| Crystal | Symmetry | System | Method | Calculated energy gap [eV] | measured |
|---|---|---|---|---|---|
| (010) scandium(III) selenide surface | P21/m, No. 11 | 7.6 Å film | GGA-PBEsol | 1.44 | bulk Sc2Se3 (Fddd): band gap = 2.13 eV |
| SnSi7C2 | Cm | - | vdW-DF-cx | 0.00 | - |
| MgZrZn2 | Fm-3m | (110) surface, 20.7 Å film | DFT-LDA | 0.00 | - |
| (010) ZrPdGe surface | P21/m, No. 11 | 3.9 Å film | HSE06 hybrid DFT | 0.41 | - |
| HfGe6C7 | Imm2, No. 44 | - | HSE06 hybrid DFT | 2.08 | - |
| MgScPt | - | (001) film, about 8 Å thick (on the ordered crystal's own axes), with Ti for the outermost Sc | HSE06 hybrid DFT | 0.00 | - |
| (100) ScHfTaO6 surface | P42nm, No. 102 | 4.8 Å film | HSEsol | 5.56 | - |
| (010) Pb3Sn2SeTe4 surface | Imm2, No. 44 | 12.6 Å film | HSE06 hybrid DFT | 1.12 | - |